Computed values

PBEsol run on Au₂GeS₃ (Cc, No. 9) (remark: doubtful) finished: min. NN distance for Au = 2.321 Å